DFT results

| formula | symmetry | case | functional | remark | result |
|---|---|---|---|---|---|
| InF$_3$(01$\bar{1}$2) | - | reaction In(acac)2* + F* + Sn(acac)2(g) → In(acac)3* + SnF(acac)(g) at a top In atom (originally bonded to 6 F), A = 1.17 nm² per surface cell | r2SCAN+rVV10 | not checked against measurements; a state may be metastable; crowded by its periodic images | reaction energy of the ligand's uptake 0.63 eV |
| gas-phase reaction Li(iPr-amd) + H2O → Li(OH) + HiPr-amd | - | iPr-amd: N,N'-diisopropylacetamidinato | ωB97M(2)//PBE0-D3(BJ) | not checked against measurements | reaction enthalpy at 298 K 35.4 kJ/mol |
| O(2×1)/Mo(110) with threefold-hollow adsorption at θ_O = 0.5 | - | surface Mo atom (bonded to H, O and 10 Mo, and to C of the adsorbate; 1.0 Å below the adsorbate-free surface's top heavy atom) beside intact adsorbed AlEt3, coverage = 0.89/nm2 | r2SCAN on r2SCAN+rVV10 geometries | at best metastable, as a reacted form is lower | Bader charge of Mo (ground state) 0.46 e; Bader charge of Mo (with the core hole, counting its charge) 0.02 e |
| quartz (O$_2$Si) | P3$_2$21 | complex formed by a P-for-Si substitution and the Si vacancy (P$_{Si}$–V$_{Si}$), charge 0, spin 1/2, about C1 symmetry, nucleus: Si with 4 O at 1.60 to 1.62 Å, 3.59 Å from the atom with the most spin | r2SCAN on HSE06 geometries | the isotropic part lacks core polarization | isotropic ²⁹Si hyperfine coupling a -0.17 MHz; axial ²⁹Si hyperfine coupling b (A∥ = a + 2b) -0.29 MHz |
| organosilicate glass (SiCOH) with one methyl group to each Si (modelled as Si22C22O33H66) | - | one HF molecule, at one cell's bottleneck, centred 1.59 Å from the nearest atom of the undisturbed glass, closest contact H to H 1.98 Å, at the transition state | r2SCAN+rVV10 | the glass is a bond-switching model | Bader charge of the molecule -0.03 e; bond length in the molecule 0.936 Å; largest displacement of an atom of the glass 1.23 Å; strain energy of the glass 0.23 eV |
| amorphous TiO$_2$ film surface with an areal OH density of 4.1/nm² | - | H2 adsorbed on a full inhibitor layer of trimethoxy(propyl)silane (bound by Si(nPr)(OMe)3 + H* → SiC5H13O2* + CH4O; 2.0 per nm²), slab cell with a surface area of 1.46 nm² | r2SCAN+rVV10 | one patch of a glass that a learned potential made | shortest distance from the molecule's H to the surface's Ti 2.49 Å; net Bader charge of the adsorbed molecule 0.01 e |
| nitrogen-on-oxygen substitutional defect in InGaZnO$_4$ (amorphous, 270 K/ps cooling) | - | O site, d(O–Ga) = 1.90, 2.04 Å and d(O–In) = 2.12, 2.30 Å in the pristine structure | HISS | a learned potential made the glass; not checked against measurements, and a related check on crystals missed; one site in one model | reaction energy of filling the O vacancy (negative if favourable) (from ½N2, charge 0 when empty and -1 when filled, Fermi level at the conduction band minimum) -0.53 eV; reaction energy of filling the O vacancy (negative if favourable) (from ½N2, charge +2 when empty and -1 when filled, Fermi level at the conduction band minimum) 0.33 eV |
| am-Al$_2$O$_3$ with a surface OH concentration of 7.2 per nm² | - | surface Al atom (bonded to 5 O, and to N of the adsorbate; 2.0 Å below the adsorbate-free surface's top heavy atom) beside intact adsorbed N2H4, coverage = 0.90/nm2 | r2SCAN ΔSCF on r2SCAN+rVV10 geometries | one small patch, and a learned potential made the glass; the surface is metastable, as it has a lower form; its calibration, in a metal, may not carry over | core-level Al 2p3/2 binding energy (from the vacuum level of the adsorbate-free surface, calibrated to one measured line) 79.85 eV |